With a mean-field microkinetic model on rev-vdW-DF2 (worse than guessing on published processes), we obtain for thermal ALD of RuAl on Al-terminated RuAl(100) using RuO4 and then AlH(CH3)2 (doses: 10 Pa for 2 s then 100 Pa for 10 s, with 5 s purges) (remark: this model missed its lab check; saturation is unsure, as dense layers rebuild the surface; no growth of RuAl, with solid Al2O3 favoured; that may be false, as this functional puts deposition too far uphill; the co-reactant alone keeps depositing its own metal) a net number of Al atoms deposited per unit area per cycle at 300 °C of 0.00 atoms/nm², a net number of Ru atoms deposited per unit area per cycle at 300 °C of 0.00 atoms/nm², a net number of Al atoms deposited per unit area per cycle at 400 °C of 0.00 atoms/nm² and a net number of Ru atoms deposited per unit area per cycle at 400 °C of 0.00 atoms/nm².